Relaxed structures from a DFT study of an ordered alloy with Ru on 1 of 16 Mo sites in Mo (Im-3m); neutral Mo15Ru cell of symmetry Pm-3m, in tension along [100]

They can include metastable forms, forms that only their symmetry keeps from distorting, and reference structures, such as a clean host or a free molecule. Many lattices were held, and may come from another functional.

The crystal with its guest (Mo15Ru), relaxed in r2SCAN with the lattice free:
{"group": "Pm-3m", "cell": {"a": 6.286}, "sites": [["Mo", "1b", 0.5, 0.5, 0.5], ["Mo", "3c", 0, 0.5, 0.5], ["Mo", "3d", 0, 0, 0.5], ["Mo", "8g", 0.2516, 0.2516, 0.2516], ["Ru", "1a", 0, 0, 0]]}

The crystal with its guest (Mo15Ru), relaxed in r2SCAN with its tensile strain held at 1% and its other strains free:
{"group": "P4/mmm", "cell": {"a": 6.269, "c": 6.349}, "sites": [["Mo", "1b", 0, 0, 0.5], ["Mo", "1c", 0.5, 0.5, 0], ["Mo", "1d", 0.5, 0.5, 0.5], ["Mo", "2e", 0, 0.5, 0.5], ["Mo", "2f", 0, 0.5, 0], ["Mo", "8r", 0.2515, 0.2515, 0.2517], ["Ru", "1a", 0, 0, 0]]}

The crystal with its guest (Mo15Ru), relaxed in r2SCAN with its tensile strain held at 2.5% and its other strains free:
{"group": "P4/mmm", "cell": {"a": 6.246, "c": 6.443}, "sites": [["Mo", "1b", 0, 0, 0.5], ["Mo", "1c", 0.5, 0.5, 0], ["Mo", "1d", 0.5, 0.5, 0.5], ["Mo", "2e", 0, 0.5, 0.5], ["Mo", "2f", 0, 0.5, 0], ["Mo", "8r", 0.2514, 0.2514, 0.2519], ["Ru", "1a", 0, 0, 0]]}

The crystal with its guest (Mo15Ru), relaxed in r2SCAN with its tensile strain held at 5% and its other strains free:
{"group": "P4/mmm", "cell": {"a": 6.207, "c": 6.6}, "sites": [["Mo", "1b", 0, 0, 0.5], ["Mo", "1c", 0.5, 0.5, 0], ["Mo", "1d", 0.5, 0.5, 0.5], ["Mo", "2e", 0, 0.5, 0.5], ["Mo", "2f", 0, 0.5, 0], ["Mo", "8r", 0.2513, 0.2513, 0.2522], ["Ru", "1a", 0, 0, 0]]}

The crystal with its guest (Mo15Ru), relaxed in r2SCAN with its tensile strain held at 7.5% and its other strains free:
{"group": "P4/mmm", "cell": {"a": 6.165, "c": 6.758}, "sites": [["Mo", "1b", 0, 0, 0.5], ["Mo", "1c", 0.5, 0.5, 0], ["Mo", "1d", 0.5, 0.5, 0.5], ["Mo", "2e", 0, 0.5, 0.5], ["Mo", "2f", 0, 0.5, 0], ["Mo", "8r", 0.2512, 0.2512, 0.2526], ["Ru", "1a", 0, 0, 0]]}

The crystal with its guest (Mo15Ru), relaxed in r2SCAN with its tensile strain held at 10% and its other strains free:
{"group": "P4/mmm", "cell": {"a": 6.121, "c": 6.915}, "sites": [["Mo", "1b", 0, 0, 0.5], ["Mo", "1c", 0.5, 0.5, 0], ["Mo", "1d", 0.5, 0.5, 0.5], ["Mo", "2e", 0, 0.5, 0.5], ["Mo", "2f", 0, 0.5, 0], ["Mo", "8r", 0.2509, 0.2509, 0.2533], ["Ru", "1a", 0, 0, 0]]}

The crystal with its guest (Mo15Ru), relaxed in r2SCAN with its tensile strain held at 11.25% and its other strains free:
{"group": "P4/mmm", "cell": {"a": 6.095, "c": 6.993}, "sites": [["Mo", "1b", 0, 0, 0.5], ["Mo", "1c", 0.5, 0.5, 0], ["Mo", "1d", 0.5, 0.5, 0.5], ["Mo", "2e", 0, 0.5, 0.5], ["Mo", "2f", 0, 0.5, 0], ["Mo", "8r", 0.2505, 0.2505, 0.2539], ["Ru", "1a", 0, 0, 0]]}

The crystal with its guest (Mo15Ru), relaxed in r2SCAN with its tensile strain held at 15% and its other strains free:
{"group": "P4/mmm", "cell": {"a": 6.0, "c": 7.229}, "sites": [["Mo", "1b", 0, 0, 0.5], ["Mo", "1c", 0.5, 0.5, 0], ["Mo", "1d", 0.5, 0.5, 0.5], ["Mo", "2e", 0, 0.5, 0.5], ["Mo", "2f", 0, 0.5, 0], ["Mo", "8r", 0.2496, 0.2496, 0.254], ["Ru", "1a", 0, 0, 0]]}

The crystal with its guest (Mo15Ru), relaxed in r2SCAN with its tensile strain held at 13.75% and its other strains free:
{"group": "P4/mmm", "cell": {"a": 6.037, "c": 7.15}, "sites": [["Mo", "1b", 0, 0, 0.5], ["Mo", "1c", 0.5, 0.5, 0], ["Mo", "1d", 0.5, 0.5, 0.5], ["Mo", "2e", 0, 0.5, 0.5], ["Mo", "2f", 0, 0.5, 0], ["Mo", "8r", 0.2497, 0.2497, 0.255], ["Ru", "1a", 0, 0, 0]]}

The crystal with its guest (Mo15Ru), relaxed in r2SCAN with its tensile strain held at 12.5% and its other strains free:
{"group": "P4/mmm", "cell": {"a": 6.067, "c": 7.072}, "sites": [["Mo", "1b", 0, 0, 0.5], ["Mo", "1c", 0.5, 0.5, 0], ["Mo", "1d", 0.5, 0.5, 0.5], ["Mo", "2e", 0, 0.5, 0.5], ["Mo", "2f", 0, 0.5, 0], ["Mo", "8r", 0.2501, 0.2501, 0.2546], ["Ru", "1a", 0, 0, 0]]}

The crystal with its guest (Mo15Ru), relaxed in PBEsol with the lattice free:
{"group": "Pm-3m", "cell": {"a": 6.246}, "sites": [["Mo", "1b", 0.5, 0.5, 0.5], ["Mo", "3c", 0, 0.5, 0.5], ["Mo", "3d", 0, 0, 0.5], ["Mo", "8g", 0.2518, 0.2518, 0.2518], ["Ru", "1a", 0, 0, 0]]}

The crystal with its guest (Mo15Ru), relaxed in PBEsol with its tensile strain held at 1% and its other strains free:
{"group": "P4/mmm", "cell": {"a": 6.229, "c": 6.309}, "sites": [["Mo", "1b", 0, 0, 0.5], ["Mo", "1c", 0.5, 0.5, 0], ["Mo", "1d", 0.5, 0.5, 0.5], ["Mo", "2e", 0, 0.5, 0.5], ["Mo", "2f", 0, 0.5, 0], ["Mo", "8r", 0.2517, 0.2517, 0.2519], ["Ru", "1a", 0, 0, 0]]}

The crystal with its guest (Mo15Ru), relaxed in PBEsol with its tensile strain held at 2.5% and its other strains free:
{"group": "P4/mmm", "cell": {"a": 6.204, "c": 6.402}, "sites": [["Mo", "1b", 0, 0, 0.5], ["Mo", "1c", 0.5, 0.5, 0], ["Mo", "1d", 0.5, 0.5, 0.5], ["Mo", "2e", 0, 0.5, 0.5], ["Mo", "2f", 0, 0.5, 0], ["Mo", "8r", 0.2516, 0.2516, 0.2521], ["Ru", "1a", 0, 0, 0]]}

The crystal with its guest (Mo15Ru), relaxed in PBEsol with its tensile strain held at 5% and its other strains free:
{"group": "P4/mmm", "cell": {"a": 6.164, "c": 6.559}, "sites": [["Mo", "1b", 0, 0, 0.5], ["Mo", "1c", 0.5, 0.5, 0], ["Mo", "1d", 0.5, 0.5, 0.5], ["Mo", "2e", 0, 0.5, 0.5], ["Mo", "2f", 0, 0.5, 0], ["Mo", "8r", 0.2514, 0.2514, 0.2525], ["Ru", "1a", 0, 0, 0]]}

The crystal with its guest (Mo15Ru), relaxed in PBEsol with its tensile strain held at 7.5% and its other strains free:
{"group": "P4/mmm", "cell": {"a": 6.119, "c": 6.715}, "sites": [["Mo", "1b", 0, 0, 0.5], ["Mo", "1c", 0.5, 0.5, 0], ["Mo", "1d", 0.5, 0.5, 0.5], ["Mo", "2e", 0, 0.5, 0.5], ["Mo", "2f", 0, 0.5, 0], ["Mo", "8r", 0.2512, 0.2512, 0.253], ["Ru", "1a", 0, 0, 0]]}

The crystal with its guest (Mo15Ru), relaxed in PBEsol with its tensile strain held at 10% and its other strains free:
{"group": "P4/mmm", "cell": {"a": 6.072, "c": 6.871}, "sites": [["Mo", "1b", 0, 0, 0.5], ["Mo", "1c", 0.5, 0.5, 0], ["Mo", "1d", 0.5, 0.5, 0.5], ["Mo", "2e", 0, 0.5, 0.5], ["Mo", "2f", 0, 0.5, 0], ["Mo", "8r", 0.2507, 0.2507, 0.2538], ["Ru", "1a", 0, 0, 0]]}

The crystal with its guest (Mo15Ru), relaxed in PBEsol with its tensile strain held at 12.5% and its other strains free:
{"group": "P4/mmm", "cell": {"a": 6.016, "c": 7.027}, "sites": [["Mo", "1b", 0, 0, 0.5], ["Mo", "1c", 0.5, 0.5, 0], ["Mo", "1d", 0.5, 0.5, 0.5], ["Mo", "2e", 0, 0.5, 0.5], ["Mo", "2f", 0, 0.5, 0], ["Mo", "8r", 0.2499, 0.2499, 0.2547], ["Ru", "1a", 0, 0, 0]]}

The crystal with its guest (Mo15Ru), relaxed in PBEsol with its tensile strain held at 15% and its other strains free:
{"group": "P4/mmm", "cell": {"a": 5.942, "c": 7.183}, "sites": [["Mo", "1b", 0, 0, 0.5], ["Mo", "1c", 0.5, 0.5, 0], ["Mo", "1d", 0.5, 0.5, 0.5], ["Mo", "2e", 0, 0.5, 0.5], ["Mo", "2f", 0, 0.5, 0], ["Mo", "8r", 0.2496, 0.2496, 0.2524], ["Ru", "1a", 0, 0, 0]]}

The crystal with its guest (Mo15Ru), relaxed in PBEsol with its tensile strain held at 11.25% and its other strains free:
{"group": "P4/mmm", "cell": {"a": 6.045, "c": 6.949}, "sites": [["Mo", "1b", 0, 0, 0.5], ["Mo", "1c", 0.5, 0.5, 0], ["Mo", "1d", 0.5, 0.5, 0.5], ["Mo", "2e", 0, 0.5, 0.5], ["Mo", "2f", 0, 0.5, 0], ["Mo", "8r", 0.2503, 0.2503, 0.2542], ["Ru", "1a", 0, 0, 0]]}

The crystal with its guest (Mo15Ru), relaxed in RPBE with the lattice free:
{"group": "Pm-3m", "cell": {"a": 6.337}, "sites": [["Mo", "1b", 0.5, 0.5, 0.5], ["Mo", "3c", 0, 0.5, 0.5], ["Mo", "3d", 0, 0, 0.5], ["Mo", "8g", 0.2518, 0.2518, 0.2518], ["Ru", "1a", 0, 0, 0]]}

The crystal with its guest (Mo15Ru), relaxed in RPBE with its tensile strain held at 1% and its other strains free:
{"group": "P4/mmm", "cell": {"a": 6.32, "c": 6.4}, "sites": [["Mo", "1b", 0, 0, 0.5], ["Mo", "1c", 0.5, 0.5, 0], ["Mo", "1d", 0.5, 0.5, 0.5], ["Mo", "2e", 0, 0.5, 0.5], ["Mo", "2f", 0, 0.5, 0], ["Mo", "8r", 0.2517, 0.2517, 0.2519], ["Ru", "1a", 0, 0, 0]]}

The crystal with its guest (Mo15Ru), relaxed in RPBE with its tensile strain held at 2.5% and its other strains free:
{"group": "P4/mmm", "cell": {"a": 6.295, "c": 6.495}, "sites": [["Mo", "1b", 0, 0, 0.5], ["Mo", "1c", 0.5, 0.5, 0], ["Mo", "1d", 0.5, 0.5, 0.5], ["Mo", "2e", 0, 0.5, 0.5], ["Mo", "2f", 0, 0.5, 0], ["Mo", "8r", 0.2516, 0.2516, 0.2522], ["Ru", "1a", 0, 0, 0]]}

The crystal with its guest (Mo15Ru), relaxed in RPBE with its tensile strain held at 5% and its other strains free:
{"group": "P4/mmm", "cell": {"a": 6.254, "c": 6.654}, "sites": [["Mo", "1b", 0, 0, 0.5], ["Mo", "1c", 0.5, 0.5, 0], ["Mo", "1d", 0.5, 0.5, 0.5], ["Mo", "2e", 0, 0.5, 0.5], ["Mo", "2f", 0, 0.5, 0], ["Mo", "8r", 0.2515, 0.2515, 0.2526], ["Ru", "1a", 0, 0, 0]]}

The crystal with its guest (Mo15Ru), relaxed in RPBE with its tensile strain held at 7.5% and its other strains free:
{"group": "P4/mmm", "cell": {"a": 6.211, "c": 6.812}, "sites": [["Mo", "1b", 0, 0, 0.5], ["Mo", "1c", 0.5, 0.5, 0], ["Mo", "1d", 0.5, 0.5, 0.5], ["Mo", "2e", 0, 0.5, 0.5], ["Mo", "2f", 0, 0.5, 0], ["Mo", "8r", 0.2512, 0.2512, 0.2532], ["Ru", "1a", 0, 0, 0]]}

The crystal with its guest (Mo15Ru), relaxed in RPBE with its tensile strain held at 10% and its other strains free:
{"group": "P4/mmm", "cell": {"a": 6.165, "c": 6.97}, "sites": [["Mo", "1b", 0, 0, 0.5], ["Mo", "1c", 0.5, 0.5, 0], ["Mo", "1d", 0.5, 0.5, 0.5], ["Mo", "2e", 0, 0.5, 0.5], ["Mo", "2f", 0, 0.5, 0], ["Mo", "8r", 0.2509, 0.2509, 0.2541], ["Ru", "1a", 0, 0, 0]]}

The crystal with its guest (Mo15Ru), relaxed in RPBE with its tensile strain held at 11.25% and its other strains free:
{"group": "P4/mmm", "cell": {"a": 6.137, "c": 7.05}, "sites": [["Mo", "1b", 0, 0, 0.5], ["Mo", "1c", 0.5, 0.5, 0], ["Mo", "1d", 0.5, 0.5, 0.5], ["Mo", "2e", 0, 0.5, 0.5], ["Mo", "2f", 0, 0.5, 0], ["Mo", "8r", 0.2504, 0.2504, 0.2547], ["Ru", "1a", 0, 0, 0]]}

The crystal with its guest (Mo15Ru), relaxed in RPBE with its tensile strain held at 15% and its other strains free:
{"group": "P4/mmm", "cell": {"a": 6.038, "c": 7.287}, "sites": [["Mo", "1b", 0, 0, 0.5], ["Mo", "1c", 0.5, 0.5, 0], ["Mo", "1d", 0.5, 0.5, 0.5], ["Mo", "2e", 0, 0.5, 0.5], ["Mo", "2f", 0, 0.5, 0], ["Mo", "8r", 0.2496, 0.2496, 0.2541], ["Ru", "1a", 0, 0, 0]]}

The crystal with its guest (Mo15Ru), relaxed in RPBE with its tensile strain held at 13.75% and its other strains free:
{"group": "P4/mmm", "cell": {"a": 6.076, "c": 7.208}, "sites": [["Mo", "1b", 0, 0, 0.5], ["Mo", "1c", 0.5, 0.5, 0], ["Mo", "1d", 0.5, 0.5, 0.5], ["Mo", "2e", 0, 0.5, 0.5], ["Mo", "2f", 0, 0.5, 0], ["Mo", "8r", 0.2497, 0.2497, 0.2558], ["Ru", "1a", 0, 0, 0]]}

The crystal with its guest (Mo15Ru), relaxed in RPBE with its tensile strain held at 12.5% and its other strains free:
{"group": "P4/mmm", "cell": {"a": 6.108, "c": 7.129}, "sites": [["Mo", "1b", 0, 0, 0.5], ["Mo", "1c", 0.5, 0.5, 0], ["Mo", "1d", 0.5, 0.5, 0.5], ["Mo", "2e", 0, 0.5, 0.5], ["Mo", "2f", 0, 0.5, 0], ["Mo", "8r", 0.2501, 0.2501, 0.2553], ["Ru", "1a", 0, 0, 0]]}
